Calculated properties

When the (100) facet of HfN, Hf/N-terminated, with adsorbed CH3 (lateral cell area: 1.03 nm²) is calculated with rev-vdW-DF2, the work function (5.8 per nm²) is 4.72 eV, the mean Bader charge per adsorbate (5.8 per nm²) is -0.56 e, the work function (7.8 per nm²) is 4.98 eV, the mean Bader charge per adsorbate (7.8 per nm²) is -0.54 e, the work function (8.8 per nm²) is 4.87 eV and the mean Bader charge per adsorbate (8.8 per nm²) is -0.54 e.

We ran transition-state theory on optB88-vdW//r²SCAN+rVV10 on the reaction Ru(C6H6)(chd·H)* + H2 → Ru(chd·H)(H2)* + C6H6 (with the co-reactant's H-H bond parted) on amorphous Si3N4 with 4.3 NH2 and 4.3 NH per nm², carrying the product of N-H* + Ru(C6H6)(chd) → N-Ru(C6H6)(chd·H)* (surface cell area 1.16 nm², p = 10 Pa) (remark: not checked against measurements; a lower path may exist; its edge-sharing tetrahedra may be unusually reactive; one patch of a glass that a learned potential made; the precursor's own reaction is doubtful; the slab has a lower form) and found that its log10 of the net rate per site in s⁻¹, ignoring competing reactions (150 °C) is -1.5, its log10 of the net rate per site in s⁻¹, ignoring competing reactions (250 °C) is -0.5, its log10 of the net rate per site in s⁻¹, ignoring competing reactions (350 °C) is 0.1 and its log10 of the net rate per site in s⁻¹, ignoring competing reactions (450 °C) is 0.5.

When the etch step (*Si)(*SiH)SiF2 + H2O(g) → (*Si)SiF2(OH) + *SiH2 (H2O breaking the Si-Si chain bond; once the site has reacted with 1 HF) on Si(110) whose top-layer Si atoms each carry one H (A = 1.25 nm² per surface cell) is calculated with ωB97M-V//r²SCAN+rVV10 (remark: r2SCAN+rVV10 missed its lab check on barriers), the activation barrier (from the adsorbed state) is 1.49 eV, the transition-state energy (relative to the separated reactants) is 1.26 eV and the reverse barrier is 1.44 eV.

We ran PBEsol at r²SCAN's lattice on an interstitial H atom paired with a C interstitial in 4H-carborundum (space group P63mc) (4H host, defect with charge +1 and Cs point-group symmetry) and found that its bond length C-H (at the defect) is 1.113 Å.